DFT-r2SCAN predicts that Cl at the (21$\bar{3}$1) twin interface of hcp Ru (replacing Ru at the most compressed boundary site, coverage of one solute atom per 0.93 nm²) (remark: this method missed its lab check) has a dopant or impurity segregation energy, bulk Ru substitutional site as zero (negative if trapped) of -0.43 eV.